Calculated properties

a-InGaZnO4 cooled at a rate of 3 × 10¹² K/s, O atom (bonded to 1 In, 1 Ga and 1 Zn; 3.05 Å from the defect) at an O vacancy holding one H (charge -1; as H on metal; the missing O was bonded to 2 Ga and 1 Zn; nearest metals Zn at 1.4 Å, Ga at 1.4 Å, Ga at 2.0 Å, Zn at 3.4 Å and Zn at 3.7 Å)
functional: HSE06 on r2SCAN geometries
remark: such values missed their lab check; a learned potential made the glass; it may ionize in a larger cell; metals trap two of the electrons, and in HSE06 such forms are almost never as stable as charge +1
¹⁷O quadrupole coupling C_Q (eQV_zz/h): 3.57 MHz